First-principles data

Q: What does HSE give for Ca2AlCrF10 (space group P-1)?
A: The avg. distance from Al to its 6 NNs is 1.817 Å.

Task: estimate the r²SCAN result for a neutral Sr-on-Zn antisite in Sr2Zn2Sb2O (space group P63/mmc) (42-atom cell, from the pure elements).
Answer: E$_{f}$ 0.50 eV

Q: What does r²SCAN+rVV10+SOC give for a sheet of HfMoSn3Se10 (space group Cm) (2 layers)?
A: The average DOS within approximately ±0.2 eV of the Fermi level is 0.270 states/eV per atom.

Q: What does HSE give for a neutral P-site vacancy in rhombohedral SrLaPSe (space group R3m) (28-atom host supercell) (remark: doubtful)?
A: The max. atomic spin moment m$_{s}$ is 0.012 Bohr magnetons.

Task: estimate the r²SCAN+rVV10 result for a two-dimensional structure of trigonal Zr$_{3}$SSe$_{5}$ (space group P31m) (1 ML).
Answer: theoretical E$_{g}$ 0.92 eV

Task: estimate the PET-OMat-S (machine-learned potential) result for monoclinic PdTeSe(010) surface (space group P2$_{1}$/m) (7.8 Å thick).
Answer: γ$_{surf}$ 0.57 J m⁻²

Task: estimate the HSE03 result for substitutional Sn on the In site (site 3 of 5) in triclinic In$_{5}$GaP$_{2}$Sb$_{4}$ (space group P1) (site fraction 1/10).
Answer: average DOS within approximately ±0.4 eV of the Fermi level 0.153 states/eV per atom

Q: What does MACE-MPA-0 (machine-learned potential) give for monoclinic Pd$_{6}$ZnIn$_{5}$ (space group C2/m)?
A: The Hill shear modulus is 22.81 GPa, the modulus of elasticity (Hill average) is 63.97 GPa, the VRH Poisson's ratio is 0.402, the v$_{L}$ (polycrystal) is 3.699 km/s, the aggregate shear-wave velocity V$_{S}$ is 1.494 km/s and the Debye temperature from elastic constants is 194.7 K.